Computed values

Q: What does r2SCAN with HSE06's shift give for amorphous Hf–Al–Si–O (20.9 at.% Hf, 12.4 at.% Al, 2.1 at.% Si and 64.6 at.% O) (remark: a learned potential made the glass)?
A: The computed Tauc optical gap is 5.79 eV and the refractive index at a wavelength of 633 nm is 1.939.